titanium tin carbide MAX phase (P6₃/mmc, No. 194) ((10-10) top surface, current in that plane and perpendicular to [-12-10], single crystal with fully diffuse surfaces) was studied in r2SCAN + a Boltzmann size-effect model (remark: not checked against measurements; its bulk resistivity comes from a calculation that missed its lab check), where its film resistivity ρ at t = 5 nm, T = 295 K equals 40.3 μΩ·cm, its film resistivity ρ at t = 10 nm, T = 295 K equals 34.9 μΩ·cm and its film resistivity ρ at t = 20 nm, T = 295 K equals 31.4 μΩ·cm.

F impurity at the Σ9 (221)[11̄0] symmetric tilt grain boundary in face-centered cubic Ir (one solute atom per 0.89 nm²) was studied in PBEsol (remark: the same calculation in r2SCAN missed its lab check), where its min E_seg vs. substitutional solute in bulk Ir (E_seg < 0: segregation favored) equals -1.73 eV.

An Al atom (bonded to 5 O at 1.75 to 2.18 Å; 0.1 Å into the amorphous InGaZnO4 from the interface) in a stack of a-Al₂O₃ on a-InGaZnO₄ was studied in HSE06 (remark: one small model of the interface), where its ground-state IAO charge of Al equals 1.29 e.

The etch step (*Si)SiF3 + HCl(g) → *SiH + SiClF3(g) (HCl breaking the last Si-Si back bond; once the site has reacted with 2 F2) on Si(111) surface with each topmost Si atom bonded to one F atom (1.15 nm² cell) was studied in RPBE//r2SCAN+rVV10 (remark: not checked against measurements; an adsorbed atom starts beneath the surface; may include the relief of strain in an etched pit; other bonds change too; the product probably lies well above its usual form), where its overall reaction energy (isolated reactants to isolated products) equals -1.43 eV.

Within HISS, a Ge DB (Ge_2Si back-bonded) near SiO₂/relaxed Si₀.₂₅Ge₀.₇₅(001) (0.5 Å into the Si0.25Ge0.75 from interface 2, total charge 0, reaction: Ge-H → bare Ge + H in a nearby bond) (remark: one path at one site in one model; the products have a lower arrangement; the same calculation in HSE06 missed its lab check) is found to have a reverse barrier of 0.84 eV and an energy of the final state relative to the initial state of 1.83 eV.

an isolated slab with 8 metal-atom layers built from bulk P42/nmc Hf₀.₅Zr₀.₅O₂ in the (100) orientation (indexed on a 3.6 × 3.6 × 5.2 Å cell, Hf and Zr in alternate planes, at -3% biaxial strain, bare) was studied in r2SCAN+rVV10 (remark: not checked against measurements; the film left that phase as it relaxed, and what it became depends on the search; the k-mesh can miss a band edge), where its surface ionization potential on the side where the vacuum level lies higher equals 6.38 eV, its surface ionization potential on the side where the vacuum level lies lower equals 6.19 eV, its χ (face with higher E_vac) equals 2.89 eV, its electron affinity χ at the face with the lower vacuum level equals 2.70 eV and its theoretical band-gap energy (counting any surface states) equals 3.48 eV.

Within HSE06 on r2SCAN+rVV10 geometries, wurtzite AlN alloyed with Lu at 8.33% of the cation sites (stress-free, one quasi-random Al44Lu4N48 cell, uniform polarization reversal through the layered hexagonal structure) (remark: not checked against measurements) is found to have a polarisation switching barrier of 203.7 meV per formula unit.

Within LC-ωPBE-D3(BJ)/SMD//B3LYP-D4, the SiON wet-etch step in which HF₂⁻ cleaves the Si-O bond of the model cluster Si(NH₂)₂(OH)-OSiH₃ in water (3 further explicit waters, etchant at 1 mol/L, associative path) (remark: this method missed its lab check; the change with temperature is unreliable; probably overstates the barrier, as another protonated group would leave first) is found to have a per-bond log10 TST rate (rate in s⁻¹) for 1 M etchant at T = 80 °C of 1.6.

Ga₂Se₃ (monolayer, structure type α-In₂Se₃) (in a form with sixfold metals and the middle anion centred (AbCaB), on its own relaxed lattice) was studied in PBEsol (remark: not checked against measurements), where its ΔE relative to the polar phase equals 301.55 meV per 5-atom cell.

Within r2SCAN+rVV10, an unsupported (1̄11) nanosheet comprising 6 cationic layers of m-ZrO₂ (P21/c) (bare, doped with 2 La for Zr and 1 O vacancy per 44 Å² cell, dopants in the second cation layer) (remark: not checked against measurements) is found to have a dopant solution energy (source: hexagonal La₂O₃, sink: monoclinic ZrO₂) of 0.639 eV per La and a doping-induced change in the vacuum level difference (dopant-side surface minus opposite surface) of -0.73 eV.

Within r2SCAN+rVV10, B3-type ZnO with Mg at 75% cation-site occupancy (stress-free, one quasi-random Mg36Zn12O48 cell) (remark: not checked against measurements) is found to have a lattice parameter a of 4.548 Å.

A Ga atom (bonded to 4 O; 2.24 Å from the defect) at an O vacancy holding one H (charge +1; as H on metal; the missing O was bonded to 1 In, 1 Ga and 2 Zn; nearest metals In at 1.9 Å, Zn at 2.0 Å, Zn at 2.1 Å, Ga at 2.2 Å and Ga at 3.6 Å) in amorphous In-Ga-Zn oxide (In:Ga:Zn = 2:1:1) was studied in r2SCAN (remark: not checked against measurements; a learned potential made the glass; without the cell's charged background, about 0.2 eV higher per unit of positive charge; with the core hole its sign may differ), where its initial-state Ga 1s core-level shift (CLS) from the mean Ga binding energy in the defect-free film equals -0.19 eV and its Ga 1s BE shift (initial state only, same atom, defective minus pristine) equals -0.12 eV.

Within r2SCAN, a Ge dangling bond (backed by three Ge) near the interface of GeO2 on Ge(001) (1.5 Å into the Ge from interface 2, total charge 0, reaction: Ge• + HF → Ge-F + H) (remark: one path at one site in one model; the released atom ends up bonded, not free; not checked against measurements) is found to have a final-state energy on the reaction path, measured from the unreacted neutral dangling bond and isolated HF of 0.45 eV and a reaction energy for infinitely separated reactants and products of 1.71 eV.

Within transition-state theory on ωB97M-V//r2SCAN+rVV10, bis(ethylcyclopentadienyl)ruthenium adsorbed on a full inhibitor layer of CF3COOH (bound by CF3COOH + OH* → C2O2F3* + H2O; 3.4 per nm²), less one molecule per cell, on a-SiO₂ (4.1 OH/nm²) (1.45 nm² cell, gas at 10 Pa) (remark: not checked against measurements; one patch of a glass that a learned potential made; the slab has a lower form; with estimated vibrations) is found to have a log10 of the equilibrium site occupancy (fraction of sites) by the intact molecule at 250 °C, neglecting reactions of -6.2.

Within PBEsol, randomly distributed B_C substitutional defects in tantalum carbide (Fm3̄m, No. 225) (2.9 per 100 lattice sites, or 6% of the C sites) is found to have a r.m.s. atomic displacement √⟨u²⟩ relative to the lattice sites of 0.01 Å and a largest principal strain against the perfect crystal at equal volume (in any cell, uncertain by up to 2 points) of 0.1 %.

anion dissociation (NbOF₃⁻ → NbF₃⁻ + O, gas phase) was studied in ωB97M-V//ωB97X-D3(BJ) (remark: not checked against measurements; a ground state's spin is unsure), where its D(0 K) equals 7.70 eV.